DFT results

* aqueous Si–N bond cleavage by H₃PO₄ at a Si(OH)-NH corner site of the Si₄(NH)₆ cage model of silicon nitride (other corners H-terminated), associative pathway, 3 additional explicit waters, etchant concentration 1 mol/L: PBE0-D3(BJ)/SMD//B3LYP-D4 (remark: this method missed its lab check) G(INT4, adduct) − G(separated reactants) at 25 °C -39.0 kJ/mol, G_rel of the 3rd TS (Si-N bond-breaking step, T = 25 °C, zero at isolated reactants) -35.7 kJ/mol
* aqueous Si–N cleavage of the Si(NH₂)₃-NH₂ cluster model of SiN_x with water as the reactant and H₃PO₄ as the promoter, associative pathway, 3 additional explicit waters, etchant concentration 1 mol/L: ωB97M-V/C-PCM//B3LYP-D4 (remark: this method missed its lab check) G(INT4, adduct) − G(separated reactants) at 25 °C -49.6 kJ/mol, Gibbs free energy change at 25 °C on going from the separated reactants to transition state 4 (breaking of the Si-N bond) -19.5 kJ/mol
* cleavage of the Si–O bond by aqueous F⁻ in the SiF₃-OSi(OH)₃ cluster model of SiO₂, associative pathway, 4 additional explicit waters, etchant concentration 1 mol/L: ωB97M-V/SMD//B3LYP-D4 (remark: this method missed its lab check) G(INT4, adduct) − G(separated reactants) at 25 °C -20.2 kJ/mol, ΔG of TS5 (Si–O cleavage) vs. separated reactants at 25 °C -17.1 kJ/mol, ΔG(separated reactants → product complex) at 25 °C -39.9 kJ/mol
* scission of the Si-N bond of Si(NH₂)(OH)₂-NH₂ (a Si3N4 model cluster) by OH⁻ in aqueous solution, associative pathway, 3 additional explicit waters, etchant concentration 1 mol/L: ωB97M-V/C-PCM//B3LYP-D4 (remark: this method missed its lab check) G(INT4, adduct) − G(separated reactants) at 25 °C 12.6 kJ/mol, Gibbs free energy change at 25 °C on going from the separated reactants to transition state 4 (breaking of the Si-N bond) 10.4 kJ/mol